According to r2SCAN, Ti3Co2In3 (space group P-62m) has a reflectance at a wavelength of 450 nm of 53 %, a reflectance at a wavelength of 550 nm of 56 %, a reflectance at a wavelength of 633 nm of 58 % and a reflectance at a wavelength of 650 nm of 59 %.

According to r2SCAN, HfNb2Mo (space group Immm) has a reflectance at a wavelength of 450 nm of 53 %, a reflectance at a wavelength of 550 nm of 55 %, a reflectance at a wavelength of 633 nm of 58 % and a reflectance at a wavelength of 650 nm of 58 %.

According to r2SCAN, Cu8AlSi2 (space group Immm) has a reflectance at a wavelength of 450 nm of 52 %, a reflectance at a wavelength of 550 nm of 55 %, a reflectance at a wavelength of 633 nm of 65 % and a reflectance at a wavelength of 650 nm of 68 %.

According to r2SCAN, ScZrCo4 (space group F-43m) has a reflectance at a wavelength of 450 nm of 59 %, a reflectance at a wavelength of 550 nm of 60 %, a reflectance at a wavelength of 633 nm of 60 % and a reflectance at a wavelength of 650 nm of 62 %.

According to r2SCAN, NbWMo6 (space group P4/mmm) has a reflectance at a wavelength of 450 nm of 59 %, a reflectance at a wavelength of 550 nm of 58 %, a reflectance at a wavelength of 633 nm of 60 % and a reflectance at a wavelength of 650 nm of 60 %.

According to r2SCAN, CaNiSn (space group C2/m) has a reflectance at a wavelength of 450 nm of 38 %, a reflectance at a wavelength of 550 nm of 47 %, a reflectance at a wavelength of 633 nm of 50 % and a reflectance at a wavelength of 650 nm of 51 %.

According to r2SCAN, YZnGa5 (space group P4/mmm) has a reflectance at a wavelength of 450 nm of 71 %, a reflectance at a wavelength of 550 nm of 73 %, a reflectance at a wavelength of 633 nm of 77 % and a reflectance at a wavelength of 650 nm of 78 %.

At the r2SCAN level, Hf3Pd12Au (space group P4/mmm) shows a reflectance at a wavelength of 450 nm of 62 %, a reflectance at a wavelength of 550 nm of 61 %, a reflectance at a wavelength of 633 nm of 55 % and a reflectance at a wavelength of 650 nm of 53 %.

According to r2SCAN+rVV10, NiRh3Se8 (space group C2/m) has a reflectance at a wavelength of 450 nm of 50 %, a reflectance at a wavelength of 550 nm of 51 %, a reflectance at a wavelength of 633 nm of 50 % and a reflectance at a wavelength of 650 nm of 51 %.

At the r2SCAN level, Nb3GeB (space group Cmcm) shows a reflectance at a wavelength of 450 nm of 47 %, a reflectance at a wavelength of 550 nm of 49 %, a reflectance at a wavelength of 633 nm of 52 % and a reflectance at a wavelength of 650 nm of 53 %.

At the r2SCAN+rVV10 level, Ba2IrZnN (space group P4/mmm) shows a reflectance at a wavelength of 450 nm of 47 %, a reflectance at a wavelength of 550 nm of 49 %, a reflectance at a wavelength of 633 nm of 46 % and a reflectance at a wavelength of 650 nm of 45 %.

At the r2SCAN level, Sc3HfP4 (space group Cmmm) shows a reflectance at a wavelength of 450 nm of 41 %, a reflectance at a wavelength of 550 nm of 39 %, a reflectance at a wavelength of 633 nm of 36 % and a reflectance at a wavelength of 650 nm of 35 %.

At the r2SCAN level, LaAl4 (space group Imma) shows a reflectance at a wavelength of 450 nm of 70 %, a reflectance at a wavelength of 550 nm of 69 %, a reflectance at a wavelength of 633 nm of 68 % and a reflectance at a wavelength of 650 nm of 68 %.

According to r2SCAN, Li2PdSb (space group F-43m) has a reflectance at a wavelength of 450 nm of 21 %, a reflectance at a wavelength of 550 nm of 5 %, a reflectance at a wavelength of 633 nm of 66 % and a reflectance at a wavelength of 650 nm of 74 %.

According to r2SCAN, Ca3Ga4Ge2 (space group C2/m) has a reflectance at a wavelength of 450 nm of 47 %, a reflectance at a wavelength of 550 nm of 47 %, a reflectance at a wavelength of 633 nm of 44 % and a reflectance at a wavelength of 650 nm of 43 %.

According to r2SCAN, TbCuSb2 (space group P4/nmm) has a reflectance at a wavelength of 450 nm of 47 %, a reflectance at a wavelength of 550 nm of 49 %, a reflectance at a wavelength of 633 nm of 49 % and a reflectance at a wavelength of 650 nm of 49 %.

According to r2SCAN, TaNi12Ge3 (space group P4/mmm) has a reflectance at a wavelength of 450 nm of 54 %, a reflectance at a wavelength of 550 nm of 59 %, a reflectance at a wavelength of 633 nm of 68 % and a reflectance at a wavelength of 650 nm of 68 %.

At the r2SCAN level, AgAu4Sb (space group Cmmm) shows a reflectance at a wavelength of 450 nm of 64 %, a reflectance at a wavelength of 550 nm of 70 %, a reflectance at a wavelength of 633 nm of 68 % and a reflectance at a wavelength of 650 nm of 68 %.

According to r2SCAN, NbPd2Zn (space group P4/mmm) has a reflectance at a wavelength of 450 nm of 48 %, a reflectance at a wavelength of 550 nm of 57 %, a reflectance at a wavelength of 633 nm of 60 % and a reflectance at a wavelength of 650 nm of 61 %.

At the r2SCAN level, Y3Co4Al12 (space group P63/mmc) shows a reflectance at a wavelength of 450 nm of 52 %, a reflectance at a wavelength of 550 nm of 52 %, a reflectance at a wavelength of 633 nm of 55 % and a reflectance at a wavelength of 650 nm of 55 %.

At the r2SCAN level, CaCu5In (space group I-4m2) shows a reflectance at a wavelength of 450 nm of 51 %, a reflectance at a wavelength of 550 nm of 65 %, a reflectance at a wavelength of 633 nm of 77 % and a reflectance at a wavelength of 650 nm of 78 %.

At the r2SCAN level, MgIr6Al5 (space group Immm) shows a reflectance at a wavelength of 450 nm of 41 %, a reflectance at a wavelength of 550 nm of 44 %, a reflectance at a wavelength of 633 nm of 47 % and a reflectance at a wavelength of 650 nm of 48 %.

According to r2SCAN, Y2NiAuAl4 (space group Amm2) has a reflectance at a wavelength of 450 nm of 51 %, a reflectance at a wavelength of 550 nm of 55 %, a reflectance at a wavelength of 633 nm of 58 % and a reflectance at a wavelength of 650 nm of 58 %.

At the r2SCAN level, V4Ru5Zn (space group P4/mmm) shows a reflectance at a wavelength of 450 nm of 64 %, a reflectance at a wavelength of 550 nm of 63 %, a reflectance at a wavelength of 633 nm of 62 % and a reflectance at a wavelength of 650 nm of 62 %.

According to r2SCAN, ordered YAs0.8P0.2 (space group I4/m) has a reflectance at a wavelength of 450 nm of 35 %, a reflectance at a wavelength of 550 nm of 35 %, a reflectance at a wavelength of 633 nm of 37 % and a reflectance at a wavelength of 650 nm of 37 %.

According to r2SCAN, WFeAl (space group I4mm) has a reflectance at a wavelength of 450 nm of 52 %, a reflectance at a wavelength of 550 nm of 50 %, a reflectance at a wavelength of 633 nm of 52 % and a reflectance at a wavelength of 650 nm of 53 %.

At the r2SCAN level, TaNb4Sb4 (space group I4/m) shows a reflectance at a wavelength of 450 nm of 45 %, a reflectance at a wavelength of 550 nm of 48 %, a reflectance at a wavelength of 633 nm of 51 % and a reflectance at a wavelength of 650 nm of 51 %.

At the r2SCAN+rVV10 level, Ba2CuAg3Sb4 (space group P-4m2) shows a reflectance at a wavelength of 450 nm of 48 %, a reflectance at a wavelength of 550 nm of 41 %, a reflectance at a wavelength of 633 nm of 37 % and a reflectance at a wavelength of 650 nm of 35 %.

At the r2SCAN level, Fe7Ir (space group P4/mmm) shows a reflectance at a wavelength of 450 nm of 50 %, a reflectance at a wavelength of 550 nm of 55 %, a reflectance at a wavelength of 633 nm of 57 % and a reflectance at a wavelength of 650 nm of 57 %.

According to r2SCAN, Hf2Ga2Al3 (space group C2/m) has a reflectance at a wavelength of 450 nm of 52 %, a reflectance at a wavelength of 550 nm of 50 %, a reflectance at a wavelength of 633 nm of 51 % and a reflectance at a wavelength of 650 nm of 51 %.

According to r2SCAN, Sr2Pd4In3Bi (space group P-4m2) has a reflectance at a wavelength of 450 nm of 45 %, a reflectance at a wavelength of 550 nm of 70 %, a reflectance at a wavelength of 633 nm of 75 % and a reflectance at a wavelength of 650 nm of 76 %.

According to r2SCAN, Y2Pd5Zn2In (space group P4/mbm) has a reflectance at a wavelength of 450 nm of 47 %, a reflectance at a wavelength of 550 nm of 60 %, a reflectance at a wavelength of 633 nm of 63 % and a reflectance at a wavelength of 650 nm of 64 %.